Simulation summary

Compound	Symmetry	Theory	Result
Nb2Rh2GaSb	I-42d	DFT (r2SCAN)	E_form -0.6 eV per atom
rhombohedral BiAsTe3	#160	r2SCAN+D4	ρ 6.96 g/cm^3; signed distance to the hull of all other phases (positive above) 34 meV/atom
monoclinic Cr2AlO5	#15	DFT (PBE)	mean atomic volume 10 Å³ per atom
InOBr	Pmmn	rev-vdW-DF2	computed E_gap 1.9 eV
tetragonal RhFeCaAs2	#119	DFT (r2SCAN)	maximum local magnetic moment 2.62 Bohr magnetons; J_s 0.00 T; magnitude of the spin polarisation P at the Fermi energy 0.0 %; E(lowest non-FM order) − E(FM) -134 meV per magnetic atom
orthorhombic VLaSb3	#57	DFT (r2SCAN)	mean atomic volume 26 Å³ per atom
Y2Cl3	C2/m	r2SCAN+rVV10	E_form -2.2 eV per atom
orthorhombic Be2B2O5	#36	DFT (r2SCAN)	magnetic moment 0.0 Bohr magnetons per atom
trigonal Fe3Cl8	#152	r2SCAN+U+rVV10	mean atomic volume 23 Å³ per atom
cubic lithium tetraselenophosphate (Li3PSe4)	#215	HSEsol	computed direct gap E_g^dir 3.21 eV; ρ 2.51 g/cm^3; signed distance to the hull of all other phases (positive above) 17 meV/atom
rhombohedral Be11Cu6Zr2	#166	DFT (r2SCAN)	ρ 5.51 g/cm^3; signed distance to the hull of all other phases (positive above) 4 meV/atom; cohesive energy 4.24 eV per atom; Fermi-level density of states 0.29 per eV per atom
trigonal RuFeBr6	#149	r2SCAN+U	E_form -0.5 eV per atom